Q: What does r2SCAN give for F5 I1 Sc2 (space group P4/mbm, tetragonal)?
A: The self-trapped hole level depth is 1.74 eV, the self-trapped hole (STH) binding energy is 0.62 eV and the activation energy for hole hopping is 0.12 eV.

Task: estimate the r2SCAN result for Cu3PO4 (space group P-3m1).
Answer: self-trapped hole level depth 1.14 eV and self-trapped hole (STH) binding energy 0.50 eV